DFT results

With HSE06 hybrid DFT, we obtain for a neutral vacant indium site in tetragonal ordered In<sub>0.8</sub>Ga<sub>0.2</sub>P (space group I-4) (30-atom cell) a calculated maximum bandgap in the neighbourhood of the Fermi energy of 0.701 eV, a calculated E<sub>LUMO</sub> − E<sub>HOMO</sub> of 0.418 eV, a total spin magnetic moment of the cell of 3 μB and a largest local magnetic moment (spin contribution) of 0.438 μB. In experiments on undoped In0.8Ga0.2P (alloy, F-43m), the band gap is 1.54 eV (single crystal, 300 K, direct, absorption).

With SCAN, we obtain for antifluorite CMg<sub>2</sub> (110) (15.3 Å film) (remark: doubtful: it includes the strain energy of another functional's geometry) a surface energy per unit area of 1.52 J m⁻².

Calculations on a neutral Pd vacancy (8-fold site) in MgPd7Te2 (space group I4/mmm) (30-atom cell) with TM yield a density of electronic states g(E) within roughly 0.4 eV on either side of the Fermi level of 0.497 states/eV per atom.

Calculations on scandium incorporated on the vanadium sublattice in triclinic F<sub>5</sub>Li<sub>3</sub>OV (space group P1) (1 in 4) with DD-RSH-CAM yield a calculated E<sub>LUMO</sub> − E<sub>HOMO</sub> of 5.317 eV, a total spin magnetic moment of the cell of 2 μB and a largest local magnetic moment (spin contribution) of 0.869 μB.

Calculations on hexagonal MoN (space group P6<sub>3</sub>/mmc) with OFR2 yield a density of electronic states g(E) within roughly 0.4 eV on either side of the Fermi level of 0.438 states/eV per atom.

With r2SCAN meta-GGA, we obtain for half-Heusler AsHfIr a bulk modulus B of 178 GPa.

With HSE06 hybrid DFT, we obtain for platinum incorporated on the silicon sublattice in cubic Mg<sub>2</sub>O<sub>4</sub>Si (space group Fd-3m) (1 in 8) (remark: doubtful: it includes the strain energy of another functional's geometry) a substitution energy of 11.32 eV.

With DFT (PBEsol), we obtain for tetragonal Al<sub>3</sub>Fe<sub>4</sub>Ta (space group P4/mmm) a C<sub>13</sub> of 131.9 GPa, a C<sub>33</sub> of 344.2 GPa, a C<sub>44</sub> of 125.0 GPa, a largest local magnetic moment (spin contribution) of 0.709 μB, a Voigt-Reuss-Hill Poisson ratio ν<sub>VRH</sub> of 0.255 and a v<sub>L</sub> (polycrystal) of 6.623 km/s.

Calculations on the (11-20) surface of SrAgCu2 (space group R3m) (6.4 Å film) with r2SCAN meta-GGA yield a surface energy per unit area of 0.91 J m⁻².

Calculations on monoclinic Ag<sub>8</sub>Al<sub>3</sub> (100) (space group C2/m) (8.8 Å film) with r2SCAN meta-GGA yield a mean NN distance of 2.749 angstrom, a distance between the top and bottom atomic planes of the slab of 7.970 angstrom and a shortest interatomic distance d<sub>min</sub> of 2.633 angstrom.

With PBEsol+DMFT, we obtain for orthorhombic Au<sub>2</sub>Ni<sub>3</sub>PdZn<sub>2</sub> (space group Fmmm) a maximum PM-phase persistent d-shell moment of 0.379 μB, an instantaneous d-shell moment (maximum over sites) of 0.988 μB and a quasiparticle mass enhancement factor m*/m<sub>b</sub> of 2.211.

With r2SCAN+D3(BJ), we obtain for chlorine incorporated on the sulfur sublattice (site 1 of 3) in monoclinic MoS<sub>3</sub>SeTa (space group Cm) (1 in 18) a substitution energy of -0.47 eV.

With PBEsol+DMFT, we obtain for tetragonal AgCr<sub>4</sub>MnSe<sub>8</sub> (space group I-4m2) a maximum PM-phase persistent d-shell moment of 4.329 μB and an instantaneous d-shell moment (maximum over sites) of 4.395 μB.

With DFT (PBEsol), we obtain for orthorhombic CsKMgS<sub>4</sub>Sn (space group I222) an electron effective mass m* of 0.36 m₀.

Calculations on lithium incorporated on the magnesium sublattice (site 1 of 3) in orthorhombic Ga<sub>3</sub>Mg<sub>3</sub>Zr<sub>2</sub> (space group Pmmm) (1 in 12) with DFT (PBEsol) yield a density of electronic states g(E) within roughly 0.4 eV on either side of the Fermi level of 0.352 states/eV per atom.

Calculations on a neutral Cd vacancy in CdHgZn2S4 (space group P-42m) (32-atom cell, from the pure elements) with WC (remark: doubtful: it includes the strain energy of another functional's geometry) yield a formation energy of 3.70 eV.

With SOGGA, we obtain for an atomically thin sheet of HfPt<sub>3</sub>Se<sub>8</sub> a VBM depth below vacuum of 5.16 eV.

With r2SCAN+rVV10, we obtain for a neutral vacant antimony site (site 1 of 4) in orthorhombic As<sub>2</sub>Ga<sub>7</sub>PSb<sub>4</sub> (space group Imm2) (28-atom cell, from the pure elements) a formation energy of 2.95 eV.

With BLYP, we obtain for a neutral In-on-Al antisite (site 1 of 2) in Y2In3Al3N8 (space group P-4) (32-atom cell, from the pure elements) (remark: doubtful: it includes the strain energy of another functional's geometry) a formation energy of 4.04 eV.

With DFT (PBEsol), we obtain for Ge substituting for Ga in Sc10Ga3As3 (space group P-62m) (1 in 6) a substitution energy of -0.90 eV.

Calculations on the (010) surface of Ca4PdIn (space group C2/c) (13.8 Å film) with r2SCAN+rVV10 yield an electron work function of 3.06 eV.

Calculations on rhombohedral AgCu<sub>2</sub>Ni (11-20) (space group R3m) (6.6 Å film) with HSE06 hybrid DFT (remark: doubtful) yield an electron work function of 4.10 eV.

With optB86b-vdW, we obtain for zinc incorporated on the gold sublattice in hexagonal AuInSn (space group P6<sub>3</sub>mc) (1 in 8) a density of electronic states g(E) within roughly 0.4 eV on either side of the Fermi level of 0.414 states/eV per atom.

Calculations on hexagonal Pt<sub>3</sub>V (space group P6<sub>3</sub>/mmc) with r2SCAN meta-GGA yield a density of electronic states g(E) within roughly 0.4 eV on either side of the Fermi level of 0.902 states/eV per atom, a spin polarization ratio near the Fermi energy of 42.86 % and a largest local magnetic moment (spin contribution) of 1.234 μB. As measured, Pt3V (phase not stated) has an ordered moment of 1 μB (for V, 1.7 K, atomically ordered).